formula	space group	case	functional	remark	result	observed
YScGaN$_3$	P3m1, trigonal	-	DFT (LDA)	-	reciprocal of the direction-averaged inverse hole effective mass 0.628 m_0	-
trigonal Te	P3121	-	r2SCAN+rVV10	doubtful: the gap is so narrow that the bands may be inverted	reciprocal of the direction-averaged inverse hole effective mass 0.118 m_0	hole mass 0.19 m_e
KHF2	I4/mcm	+1.5% uniaxial strain along [100], other dimensions held	DFT-r2SCAN	doubtful	reciprocal of the direction-averaged inverse hole effective mass 4.757 m_0	-
Al2 Ga1 In1 O6	R3	-	DFT-PBEsol	-	reciprocal of the direction-averaged inverse hole effective mass 1.865 m_0	-
ordered GaP$_{0.5}$As$_{0.5}$	Pm, monoclinic	under biaxial strain of +2.4% in the (010) plane	GLLB-SC	-	reciprocal of the direction-averaged inverse hole effective mass 0.175 m_0	-
γ-triphosphorus pentanitride	-	under biaxial strain of -2.4% in the (001) plane	rSCAN	-	reciprocal of the direction-averaged inverse hole effective mass 0.998 m_0; elastic strain energy 21.94 meV per atom; average in-plane stress (σ$_{xx}$ + σ$_{yy}$)/2 (tensile > 0) -15.93 GPa	-
CaAl$_2$SnO$_6$	R32, rhombohedral	under 5 GPa pressure	vdW-DF-cx	doubtful	reciprocal of the direction-averaged inverse hole effective mass 1.890 m_0	-
Ti$_2$N$_2$O	Cmc2$_1$, orthorhombic	under biaxial strain of +0.75% in the (010) plane	AM05	doubtful	reciprocal of the direction-averaged inverse hole effective mass 1.825 m_0	-
K$_2$TiF$_6$ (potassium hexafluorotitanate)	P$\bar{3}$m1, trigonal	[11$\bar{2}$0], [1$\bar{1}$00] shear strain component = +3%	DFT-PBE	doubtful	reciprocal of the direction-averaged inverse hole effective mass 6.737 m_0	-
Y$_2$SiGeO$_7$	Cm, monoclinic	-1% uniaxial deformation along [010]	DFT-PBEsol	doubtful	reciprocal of the direction-averaged inverse hole effective mass 2.701 m_0	-
Sr$_2$HfSnO$_6$	Fm$\bar{3}$m, cubic	-	DFT-PBEsol	doubtful	reciprocal of the direction-averaged inverse hole effective mass 1.157 m_0	-
Sc$_2$InAlN$_4$	Pmmm, orthorhombic	under biaxial strain of +0.75% in the (001) plane	DFT-PBEsol	-	reciprocal of the direction-averaged inverse hole effective mass 0.351 m_0; elastic strain energy 1.675 meV per atom; average in-plane stress (σ$_{xx}$ + σ$_{yy}$)/2 (tensile > 0) 3.504 GPa	-
Cu$_2$InGaO$_4$	P$\bar{3}$m1, trigonal	+2.4% uniaxial deformation along [1$\bar{1}$00]	PBEsol+U	doubtful	reciprocal of the direction-averaged inverse hole effective mass 2.427 m_0	-
PbAl2ZrO6	R32	-	DFT-PBEsol	-	reciprocal of the direction-averaged inverse hole effective mass 1.227 m_0	-
α-Sr$_3$P$_2$O$_8$	R$\bar{3}$m, rhombohedral	under biaxial strain of +1.6% in the (0001) plane	mBJ	-	reciprocal of the direction-averaged inverse hole effective mass 2.557 m_0	-
B1 strontium selenide	-	(001)-plane biaxial strain: +3%, cell clamped out of plane	GLLB-SC	-	reciprocal of the direction-averaged inverse hole effective mass 0.551 m_0	-
InGa$_2$BN$_4$	Cm, monoclinic	under 20 GPa pressure	PBE+D3(BJ)	-	reciprocal of the direction-averaged inverse hole effective mass 0.538 m_0	-
Hf2ZrTiO8	C222	+1% biaxial strain in the (001) plane	DFT-r2SCAN	doubtful	reciprocal of the direction-averaged inverse hole effective mass 3.054 m_0	-
YInAlN$_3$	Imm2, orthorhombic	-	DFT-PBEsol	-	reciprocal of the direction-averaged inverse hole effective mass 0.460 m_0	-
witherite (barium carbonate)	-	-	rSCAN	doubtful	reciprocal of the direction-averaged inverse hole effective mass 3.309 m_0	-
Pb$_2$ZrTiO$_6$ (PZT 50/50)	Pmm2, orthorhombic	under biaxial strain of -0.75% in the (001) plane	rev-vdW-DF2	doubtful	reciprocal of the direction-averaged inverse hole effective mass 0.520 m_0	-
cubic perovskite lead zirconate	-	-	DFT-PBE	doubtful	reciprocal of the direction-averaged inverse hole effective mass 1.642 m_0	-
Sc2BN3	P63mc	-	DFT-PBEsol	-	reciprocal of the direction-averaged inverse hole effective mass 2.475 m_0	-
perovskite rubidium manganese fluoride	-	under biaxial strain of +1% in the (001) plane	DFT-PBEsol	doubtful	reciprocal of the direction-averaged inverse hole effective mass 2.888 m_0	-
Mg$_2$CdZn$_5$Se$_8$	R3m, rhombohedral	-	DFT-PBEsol	-	reciprocal of the direction-averaged inverse hole effective mass 0.434 m_0	-
YSc2InN4	P2/m	+1% uniaxial strain along [001], other dimensions held	DFT-PBE	-	reciprocal of the direction-averaged inverse hole effective mass 0.413 m_0; elastic strain energy 1.232 meV per atom; uniaxial normal stress (compression negative) 3.329 GPa	-
Hf$_3$SnO$_8$	P4/mmm, tetragonal	-	DFT-PBEsol	-	reciprocal of the direction-averaged inverse hole effective mass 0.858 m_0	-
Al4TeSe2S	P3m1	-	PBE+D3(BJ)	-	reciprocal of the direction-averaged inverse hole effective mass 0.312 m_0	-
GeSi5N8	Pm	-	revPBE	-	reciprocal of the direction-averaged inverse hole effective mass 1.056 m_0	-
GaAlP2	Cm	-	DFT-PBEsol	-	reciprocal of the direction-averaged inverse hole effective mass 0.340 m_0	-
PbGeSTe	R3m, rhombohedral	-	DFT-r2SCAN	doubtful	reciprocal of the direction-averaged inverse hole effective mass 0.379 m_0	-
HfSi$_5$N$_8$	Pm, monoclinic	-	DFT (LDA)	-	reciprocal of the direction-averaged inverse hole effective mass 1.169 m_0	-